Calculated properties

hybrid DFT (HSE06) predicts that a S_O-Nb_Hf pair in monoclinic HfO₂ (P2₁/c, No. 14) (charge 0, spin 1/2, on the O site with 3 Hf at a mean 2.08 Å, about C1 symmetry, nucleus: O with 1 Nb at 2.11 Å and 3 Hf at 2.15 to 2.24 Å, 2.11 Å from the atom with the most spin, the higher in isotropic coupling's size of 2 such) has an oxygen-17 hyperfine interaction tensor eigenvalue closest to zero of 4.33 MHz, a ¹⁷O principal hyperfine coupling constant (middle by magnitude) of 5.44 MHz, a ¹⁷O principal hyperfine coupling constant (largest in magnitude) of -13.2 MHz and an A_iso^core(¹⁷O) of 3.49 MHz.
PBEsol ΔSCF on r2SCAN+rVV10 geometries gives a C atom (bonded to 3 H and C; 2.3 Å above the adsorbate-free surface's top heavy atom) of intact adsorbed SiH2(NHtBu)2 on clean β-Si₃N₄(0001) slab (adsorption density 0.67 nm⁻²) (remark: its lab check passed, but had no case like this; the surface is metastable, as it has a lower form; partly dissociated, with a bond stretched by over 18%; at best metastable, as a reacted form is lower) a C 1s binding energy (referenced to the vacuum level of the adsorbate-free surface, calibrated to one measured line) of 289.66 eV.
DD-PBE0 on HSE06 geometries predicts that a W_Hf-C_O pair in ordered Hf₀.₅Zr₀.₅O₂ (Pc, No. 7) (polar orthorhombic phase, Hf and Zr in alternate (001) planes, charge -1, spin 1/2, on the O site with 1 Hf and 2 Zr at a mean 2.11 Å, about C1 symmetry, nucleus: O with 1 W at 2.02 Å, 1 Zr at 2.15 Å and 1 Hf at 2.16 Å, 2.02 Å from the atom with the most spin) has an a_iso(¹⁷O) of 1.07 MHz, an anisotropic ¹⁷O hyperfine coupling constant b (A∥ = a + 2b) of -5.01 MHz, an electric quadrupole interaction constant eQV_zz/h of O-17 of 2.52 MHz and a Voronoi atomic spin population ρ of 0.049 electrons.
HSE06 (partly with r2SCAN force constants) + T-matrix and Boltzmann transport gives the point defect Znᵢ in 4H-SiC (4H, charge state 0, N_d = 1×10²⁰ cm⁻³, 300 K, single-mode relaxation-time approximation) (remark: the same calculation in r2SCAN missed its lab check; from a small supercell, whose images affect the defect strongly) a phonon frequency at 50% cumulative lattice thermal conductivity of 2.4 THz and a phonon mean free path at 50% cumulative thermal conductivity of 840 nm.